Calculated properties

| compound | space group | case | theory | remark | result |
|---|---|---|---|---|---|
| amorphous Ga-Zn oxide (Ga:Zn = 1:1) | - | Zn atom (with a share of the trapped electrons; neighbours O at 1.96, 2.01 and 2.21 Å; nearest metal Ga at 2.38 Å; 1.82 Å from the defect) at an O vacancy with one H 4.0 Å away (charge -1; as H on metal; the missing O was bonded to 2 Ga and 2 Zn; the metals nearest to the vacant site are Ga at 1.3 Å, Zn at 1.8 Å, Zn at 2.1 Å, Zn at 3.2 Å and Zn at 3.4 Å) | HSE06 on r2SCAN geometries | such values missed their lab check; a learned potential made the glass; metals trap two of the electrons | nuclear quadrupole coupling constant C_Q of ⁶⁷Zn 22.2 MHz; EFG asymmetry parameter η 0.74 |
| amorphous Ga-Zn mixed oxide with a molar Ga-to-Zn ratio of 2:1 | - | Ga atom (bonded to 4 O; 3.92 Å from the defect) at an O vacancy (charge 0; the missing O was bonded to 2 Ga and 1 Zn; nearest metals Ga at 1.5 Å, Ga at 1.6 Å, Zn at 2.4 Å, Zn at 3.1 Å and Ga at 3.2 Å) | HSE06 on r2SCAN geometries | such values missed their lab check; a learned potential made the glass | ⁷¹Ga NMR quadrupolar coupling parameter C_Q -14.9 MHz |
| the reaction Cu(cod)* → Cu(cyclo[CH2CH2CHCHCH2CHCHCH])* + H* on Al/Cu-terminated θ-CuAl2(101) | - | cod: 1,5-cyclooctadiene | RPBE//rev-vdW-DF2 | - | Ea from the adsorbed reactant 1.26 eV |
| hydroxylated m-HfO₂(-111) with 2.3 terminal and 2.3 bridging OH groups per nm² | - | band of the bend of OH bonded to two Hf (the lower in wavenumber of 2 such; 2 modes per cell) at the reacting site after the step O-H* + MoF6 → O-MoF5* + HF, 1.3 nm² cell | rev-vdW-DF2 | such values missed their lab check in r2SCAN+rVV10; other bonds also changed, which the equation doesn't show; the product may have lower forms | intensity-weighted ⟨ν̃_harm⟩ 852 1/cm |
| hexagonal titanium silicon carbide | P6₃/mmc | Fe diffusion by exchange with a vacancy, on Si's site, paired with a vacancy of Si | RPBE on r2SCAN geometries | not checked against measurements | vacancy–solute binding energy, positive for attraction 0.00 eV |
| H loss from CH₂* to give CH* and H* on the Si-terminated (10-12) facet of TaSi₂ already carrying 15.7 Si adatoms per nm² | - | 1.53 nm² cell | harmonic transition-state theory on rev-vdW-DF2 | this method missed its lab check on clean surfaces' barriers; the layer has a lower arrangement that the search missed; the barrier may be too high, as the path starts above the reactants' lowest state; the surface itself rearranges; the layer is metastable; only an estimate, as no saddle converged | log10 of the forward rate constant in s⁻¹ at 200 °C -4.1; log10 of the forward rate constant in s⁻¹ at 300 °C -1.1; log10 of the forward rate constant in s⁻¹ at 400 °C 1.0 |
| amorphous In-Ga-Zn oxide (In:Ga:Zn = 2:1:1) | - | Ga atom (bonded to 4 O; 3.64 Å from the defect) at interstitial H (charge +1; as a hydroxyl; nearest metals Ga at 2.3 Å, In at 2.6 Å, In at 2.8 Å, Ga at 3.1 Å and In at 3.2 Å) | DFT-r2SCAN | not checked against measurements; a learned potential made the glass; includes a lasting rearrangement of the glass; without the cell's charged background, about 0.2 eV higher per unit of positive charge; with the core hole its sign may differ | Ga 1s binding energy shift without final-state effects, relative to the Ga average in the defect-free film -0.32 eV; initial-state contribution to the Ga 1s binding energy shift, referenced to the same atom with no defect present -0.05 eV |
| hydroxylated α-Al2O3(0001), with 15.3 bridging OH per nm² | - | C atom (in a molecule with no bond to the surface; bonded to 3 H and C; one of 6 alike) of intact adsorbed Ir(acac)3, coverage 0.73 per nm² | HSE06 ΔSCF on r2SCAN+rVV10 geometries | not checked against measurements | core-level C 1s binding-energy shift (relative to C bonded to 3 H and C in gaseous Ir(acac)3) -0.84 eV |
| β-Si3N4(0001) with 6.0 NH2 and 6.0 NH per nm² | - | W atom (in C8H20N3W; bonded to 3 N, and to N of the surface) of the adsorbed product of the step N-W(NtBu)2(NMe2)* + NH3 → N-W(NtBu)2(NH2)* + HNMe2 (earlier: W(NtBu)2(NMe2)2 binds at N-H and loses NMe2 as HNMe2), coverage 0.67 per nm² | r2SCAN on r2SCAN+rVV10 geometries | the product may have lower forms | ground-state Bader charge of W 2.46 e; q_Bader(W) with the core hole (hole charge included) 2.20 e; number of electrons gained by the adsorbate on core-hole formation from Bader analysis, which overestimates the charge transfer 0.33 |
| amorphous Ga-Zn mixed oxide with a molar Ga-to-Zn ratio of 1:2 | - | Zn atom (bonded to 4 O; 3.22 Å from the defect) at an O vacancy holding one H (charge +1; as H on metal; the missing O was bonded to 1 Ga and 3 Zn; nearest metals Zn at 1.8 Å, Zn at 1.9 Å, Zn at 2.8 Å, Ga at 3.0 Å and Zn at 3.2 Å) | LAK on r2SCAN geometries | such values missed their lab check; a learned potential made the glass; includes a lasting rearrangement of the glass | nuclear quadrupole coupling constant C_Q of ⁶⁷Zn -16.4 MHz |
| amorphous In-Ga oxide (In:Ga = 1:1) | - | hydroxyl's H at interstitial H (charge -1; with two electrons trapped on metals) | LAK on r2SCAN geometries | such values missed their lab check, which had only other elements; a learned potential made the glass; some sites may ionize in a larger cell; some sites aren't minima in HSE06; most sites include a lasting rearrangement of the glass; most sites are probably less stable than at charge +1 | size of the quadrupole coupling C_Q of ²H, mean over the 7 sites where its O is bonded to 3 In 0.236 MHz; ²H C_Q magnitude (mean of the 7 sites on O bonded to 1 In and 1 Ga) 0.234 MHz |
| gaseous Pt(CO)2 | - | name: dicarbonylplatinum | G0W0@ωB97X-D3(BJ)//ωB97X-D3(BJ) | not checked against measurements | negative of the energy of occupied level 1 relative to vacuum, counted from the highest, degenerate levels grouped 8.8 eV; negative of the energy of occupied level 2 relative to vacuum, counted from the highest, degenerate levels grouped 8.9 eV; negative of the energy of occupied level 3 relative to vacuum, counted from the highest, degenerate levels grouped 10.2 eV; negative of the energy of occupied level 4 relative to vacuum, counted from the highest, degenerate levels grouped 15.1 eV; negative of the energy of occupied level 5 relative to vacuum, counted from the highest, degenerate levels grouped 16.7 eV; negative of the energy of occupied level 6 relative to vacuum, counted from the highest, degenerate levels grouped 17.8 eV |
| C | Fd-3m | Mg on C's site, net spin 3 μB at charge +1 and 2 μB at charge 0 | HSE06 + one-dimensional multiphonon theory | other routes probably dominate; such values missed their lab check badly, and real capture can be far faster | direct MPE hole capture cross section at 300 K (initial charge 0) 6e-23 cm²; direct MPE hole capture cross section at 150 K (initial charge 0) 6.3e-23 cm²; direct MPE hole capture cross section at 450 K (initial charge 0) 1e-22 cm²; hole trapping coefficient at 300 K via direct multiphonon emission, trap charge state 0 prior to capture 9e-16 cm³/s; Ea of the hole-capture cross-section σp(T) around 300 K (initial charge state q = 0) 0.02 eV |
| amorphous In-Zn mixed oxide with a molar In-to-Zn ratio of 2:1 | - | Zn atom (bonded to 4 O; 3.78 Å from the defect) at interstitial H (charge +1; as a hydroxyl; nearest metals Zn at 2.4 Å, Zn at 2.5 Å, Zn at 2.5 Å, In at 2.8 Å and Zn at 2.9 Å) | DFT-r2SCAN | not checked against measurements; a learned potential made the glass; without the cell's charged background, about 0.2 eV higher per unit of positive charge; with the core hole its sign may differ | Zn 1s binding energy shift without final-state effects, relative to the Zn average in the defect-free film 0.22 eV; initial-state contribution to the Zn 1s binding energy shift, referenced to the same atom with no defect present 0.06 eV |
| the reaction AlH(CH3)2* → Al(CH3)2* + H* on Al-terminated γ-TiAl(110) precovered with 4.4 N(CH3)2 per nm² | - | 1.37 nm² cell | rev-vdW-DF2 | this method missed its lab check on clean surfaces' barriers; the layer rearranges into a higher form than its reference, and a lower one may exist | reverse activation energy relative to the separately adsorbed products 0.98 eV; apparent activation barrier, referenced to the gas-phase reactant -0.74 eV; difference in gas-referenced transition-state energy between the covered and clean surfaces (covered − clean) 0.81 eV |
| TMS-functionalized α-cristobalite SiO₂(101) with 2.4 O-TMS and 2.4 OH per nm² | - | In atom (bonded to 3 Cl, and to O of the surface) of intact adsorbed InCl3, coverage 0.61 per nm² | PBEsol ΔSCF on r2SCAN+rVV10 geometries | its lab check passed, but had no case like this; one of several forms of this termination; its calibration, in a metal, may not carry over | EB(In 3d5/2) (adsorbate-free surface E_vac = 0, calibrated to one experimental line) 450.91 eV |
| SiHCl3 adsorbed on bare GaAs(110) | - | coverage 0.74 per nm², reacted: split into SiHCl2 (on As) and Cl (on Ga), 1 Si-Cl bond opened | r2SCAN+rVV10 | this method missed its lab check; other products may be lower | energy of reactive adsorption from the gas phase, negative for exothermic adsorption -1.12 eV |
| tetragonal Ta₄N₃ | I4/mmm | interstitial Zn atom, vacancy-ordered rock-salt structure | DFT-r2SCAN | not checked against measurements; the ideal crystal is unstable in this method | dissolution energy of Zn, referenced to bulk Zn 4.42 eV |
| Si at the Σ11 (332)[1-10] symmetric tilt grain boundary of fcc Al | - | one solute atom per 1.12 nm² | DFT-PBEsol | the same calculation in r2SCAN missed its lab check | energy change on moving the solute from a substitutional site in bulk Al to the most stable segregation site -0.25 eV |
| bare Ni(111) surface | - | surface Ni atom (bonded to H and 9 Ni; level with the adsorbate-free surface's top heavy atom; one of 2 alike) beside reacted EtSH (split into C2H5S (on Ni) and H (on Ni)), coverage 1.20 per nm² | r2SCAN ΔSCF on r2SCAN+rVV10 geometries | its lab check passed, but had no case like this; other products may be lower; about the mean of a spin-split line | Ni 2p3/2 chemical shift referenced to the substrate's own Ni 2p3/2 line -0.19 eV; initial-state term of ΔEB(Ni 2p3/2) relative to the substrate line -0.39 eV; final-state relaxation term in BE(Ni 2p3/2) − BE(substrate Ni 2p3/2) 0.20 eV |
| amorphous In-Ga mixed oxide with a molar In-to-Ga ratio of 2:1 | - | In atom (bonded to 6 O; 3.66 Å from the defect) at an O vacancy with one H 4.3 Å away (charge -1; as H on metal; the missing O was bonded to 2 In and 1 Ga; the metals nearest to the vacant site are In at 1.8 Å, In at 2.0 Å, In at 2.2 Å, In at 2.3 Å and In at 3.8 Å) | HSE06 on r2SCAN geometries | such values missed their lab check, which had only other elements; a learned potential made the glass; it may ionize in a larger cell; metals trap two of the electrons, and in HSE06 such forms are almost never as stable as charge +1; the sign means little, as η is near 1 | ¹¹⁵In quadrupole coupling C_Q (eQV_zz/h) -181 MHz |
| tetragonal titanium dioxide | P4₂/mnm | rutile-type structure, in tension along [100], other stresses relaxed | RPBE | - | true stress at 1% tensile strain 1.44 GPa |
| bare monoclinic-phase ZrO₂ (-111) substrate | - | I atom (bonded to 2 Zr of the surface) of reacted TiI4 (split into I3Ti (on O and Zr) and I (on Zr)), coverage 0.75 per nm² | HSE06 ΔSCF on r2SCAN+rVV10 geometries | its lab check passed, but had no case like this; other products may be lower | EB(I 3d5/2) (adsorbate-free surface E_vac = 0, calibrated to one experimental line) 623.92 eV |
| gaseous Fe(C2Me2)(CO)4 | - | name: (2-butyne)tetracarbonyliron | G0W0@ωB97X-D3(BJ)//ωB97X-D3(BJ) | not checked against measurements | negative of the energy of occupied level 13 relative to vacuum, counted from the highest, degenerate levels grouped 15.4 eV; negative of the energy of occupied level 14 relative to vacuum, counted from the highest, degenerate levels grouped 16.0 eV; negative of the energy of occupied level 15 relative to vacuum, counted from the highest, degenerate levels grouped 16.1 eV; negative of the energy of occupied level 16 relative to vacuum, counted from the highest, degenerate levels grouped 16.4 eV; negative of the energy of occupied level 17 relative to vacuum, counted from the highest, degenerate levels grouped 16.7 eV; negative of the energy of occupied level 18 relative to vacuum, counted from the highest, degenerate levels grouped 18.6 eV |
| cubic rhodium aluminide | Pm-3m | V_Rh–Br complex, Br next to 8 Al and 6 Rh, including the vacancy's formation, Br taken from Br2 gas, removed Rh referred to the pure element | PBEsol on rescaled r2SCAN geometries | not checked against measurements | solution energy without ZPE correction 5.32 eV; ZPE-corrected solution energy (ZPE from r2SCAN) 5.33 eV |
| orthorhombic zirconium disilicide | Cmcm | migration of the Nb interstitial, axes c < a < b | DFT-r2SCAN | - | QTAIM (Bader) net atomic charge of Nb at the saddle point 0.49 e; magnetic moment of Nb at the transition state 0 Bohr magnetons; relaxation volume ΔV_rel at the transition state 22.2 Å³; d_min(Nb-Si) at the TS 2.46 angstrom; d_min(Nb-Zr) at the TS 2.75 angstrom |
| HfSiO4 | I41/amd | B on Si's site next to F on O's site, charge +1, spin 1/2, about Cs symmetry, nucleus: Hf with 8 O at 2.04 to 2.38 Å, 2.38 Å from the atom with the most spin | DFT-HSE06 | the isotropic part lacks core polarization | ¹⁷⁷Hf principal hyperfine coupling constant (smallest in magnitude) -7.35 MHz; principal component of A(¹⁷⁷Hf) with the second-largest magnitude -7.63 MHz; largest-magnitude principal value of the ¹⁷⁷Hf hyperfine tensor -9.07 MHz |
| perovskite-phase BaTiO₃ with 1 indium substituted for titanium and 1 hydrogen interstitial for every 8 formula units | - | lowest arrangement found, stress-free, space group P1, pseudocubic axes a ≤ b ≤ c | r2SCAN+rVV10 | not checked against measurements | a 4.009 angstrom; b-axis length 4.043 angstrom; unit cell parameter c 4.094 angstrom; volume per f.u. 66.37 Å³; mean angle subtended at a shared anion by adjacent octahedral cations 172.5 degrees; largest cell-angle deviation Δθ_max from 90° 0.3 degrees |
| 4H-silicon carbide | - | S–Ti complex (S_C–Ti_Si), 4H polytype, charge +1, spin 1/2, on the quasi-cubic site of C and the quasi-cubic site of Si, about Cs symmetry, nucleus: Si with 4 C at 1.83 to 1.91 Å, 3.23 Å from the atom with the most spin, mean of 2 alike | PBEsol on HSE06 geometries | not fully relaxed; the isotropic part lacks core polarization | A_iso(²⁹Si) -14.2 MHz; anisotropic part b of the silicon-29 hyperfine interaction (where A∥ = a + 2b) -0.85 MHz |
| YF₃ (010) with one YF₃ unit added | - | reaction Y(CH3)* + F* + CH4(g) → Y(CH3)2* + HF(g) at the added Y atom (originally bonded to 6 F), 1.66 nm² cell | HSE06-D3(BJ)//r2SCAN+rVV10 | not checked against measurements | ΔE_rxn for the ligand-uptake step 2.90 eV |
| N vacancy near the interface of SiO2 on Si3N4 (model 2) | - | 4.9 Å into the amorphous Si3N4 from interface 2, at a site bonded to 3 Si, Fermi level at the VBM of amorphous Si3N4, against N2 molecules | DFT-r2SCAN | one site in one model; not converged with the cell's size; not checked against measurements | ΔHf (q = 0) 3.87 eV; ΔHf (q = -2) 8.77 eV; ΔHf (q = -3) 11.37 eV |
| gas-phase reaction between NiCl₂ and SiHCl yielding the insertion product Ni(SiHCl₂)Cl | - | - | r2SCAN-D4//ωB97X-D3(BJ) | the same calculation in ωB97M-V missed its lab check on activation energies; spin-contaminated; part of the path wasn't followed, so the barrier may be higher | singlet TS enthalpy at 298 K with respect to the isolated reactants -118.1 kJ/mol |